{"formula": "SrIn2O4", "sg": "Pnma, orthorhombic", "case": "(0 0 1) surface", "xc": "the study of adsorption in HSE06 (starting from r2SCAN's structures)", "adsorption energy of CO by HSE06 [eV]": -0.31}
{"formula": "RbYTe2", "sg": "P6_3/mmc, hexagonal", "case": "(0001) surface, slab: large", "xc": "the study of adsorption in HSE06 (starting from r2SCAN+rVV10's structures)", "adsorption energy of CO by HSE06 [eV]": -0.19}
{"formula": "CrP2O7", "sg": "P21", "case": "(001) surface", "xc": "the study of adsorption in HSE06 (starting from r2SCAN+rVV10's structures)", "adsorption energy of CO by HSE06 [eV]": -0.75}
{"formula": "La3CdAlS7", "sg": "P63", "case": "(10-10) surface", "xc": "the study of adsorption in HSE06 (starting from r2SCAN's structures)", "adsorption energy of CO by HSE06 [eV]": -0.33}
{"formula": "LaRhPdGe2", "sg": "I-4m2", "case": "(001) surface", "xc": "the study of adsorption in HSE06 (starting from r2SCAN's structures)", "adsorption energy of CO by HSE06 [eV]": -0.908}
{"formula": "wurtzite ZnSe", "case": "(11-20) surface", "xc": "the study of adsorption in HSE06 (starting from r2SCAN's structures)", "adsorption energy of CO by HSE06 [eV]": -0.19}
{"formula": "Nb2Se9", "sg": "P-1, triclinic", "case": "(1 0 -1) surface", "xc": "the study of adsorption in HSE06 (starting from r2SCAN+rVV10's structures)", "adsorption energy of CO by HSE06 [eV]": -0.09}
{"formula": "scheelite ThGeO4", "case": "(0 0 1) surface", "xc": "the study of adsorption in HSE06 (starting from r2SCAN's structures)", "adsorption energy of CO by HSE06 [eV]": -0.29}
{"formula": "MoAlGe", "sg": "P3_212, trigonal", "case": "(2-1-11) surface", "xc": "the study of adsorption in HSE06 (starting from r2SCAN's structures)", "adsorption energy of CO by HSE06 [eV]": -2.028}
{"formula": "CdMnI4", "sg": "C2/m, monoclinic", "case": "(1 0 0) surface", "xc": "the study of adsorption in HSE06 (starting from r2SCAN's structures)", "adsorption energy of CO by HSE06 [eV]": 0.00}
{"formula": "WMo", "sg": "Cmmm", "case": "(001) surface", "xc": "the study of adsorption in HSE06 (starting from r2SCAN's structures)", "remark": "on one of two sides that nearly tie", "adsorption energy of CO by HSE06 [eV]": -2.063}
{"formula": "NbMoB3", "sg": "Cmcm, orthorhombic", "case": "(1 3 1) surface", "xc": "the study of adsorption in HSE06 (starting from r2SCAN's structures)", "adsorption energy of CO by HSE06 [eV]": -1.458}
{"formula": "ordered HgSn0.5Si0.5P2", "sg": "I-42m, tetragonal", "case": "(1 0 2) surface", "xc": "the study of adsorption in HSE06 (starting from r2SCAN's structures)", "adsorption energy of CO by HSE06 [eV]": -0.67}
{"formula": "Ca2Bi2Se5", "sg": "P-3m1, trigonal", "case": "(0001) surface", "xc": "the study of adsorption in HSE06 (starting from r2SCAN+rVV10's structures)", "adsorption energy of CO by HSE06 [eV]": 0.01}
{"formula": "BaAg2SnTe4", "sg": "I222, orthorhombic", "case": "(0 1 0) surface", "xc": "the study of adsorption in HSE06 (starting from r2SCAN's structures)", "adsorption energy of CO by HSE06 [eV]": -0.21}
{"formula": "ErBiTe3", "sg": "R3m, rhombohedral", "case": "(11-20) surface", "xc": "the study of adsorption in HSE06 (starting from r2SCAN+rVV10's structures)", "adsorption energy of CO by HSE06 [eV]": -0.57}